Within PBEsol, Nb substituting for U in K2UO4 (space group Cmmm) (25% Nb) is found to have a net spin magnetic moment per cell of 1 μB and a maximum local spin moment of 0.159 μB.
Ga(Co) in CoPtF6 (space group R-3) (1 in 4) was studied in WC, where its net spin magnetic moment per cell equals 8.013 μB and its maximum local spin moment equals 2.654 μB.
S substituting for Cl in Sb4O5Cl2 (space group P21/c) (1 in 8) was studied in LDA, where its net spin magnetic moment per cell equals 1 μB and its maximum local spin moment equals 0.428 μB.
Ti(V) in nickel orthovanadate (space group Cmce) (1 in 4) was studied in r2SCAN+rVV10, where its net spin magnetic moment per cell equals 11 μB and its maximum local spin moment equals 1.620 μB.
Zn(V) in α-vanadium pentoxide (space group Pmmn) (1 in 8) was studied in r²SCAN, where its net spin magnetic moment per cell equals 3 μB and its maximum local spin moment equals 1.680 μB.
Within PBEsol, As(Si) in ε-iron monosilicide (space group P2_13) (1 in 16) is found to have a net spin magnetic moment per cell of 1 μB and a maximum local spin moment of 0.095 μB.
Neutral H(i) in Ge2OF4 (space group Cc) (28-atom cell) was studied in rVV10, where its net spin magnetic moment per cell equals 1 μB.
Within LDA, Al(Ni) in wolframite-type nickel molybdate (1 in 4) (remark: not the ground state) is found to have a net spin magnetic moment per cell of 4.999 μB and a maximum local spin moment of 1.297 μB.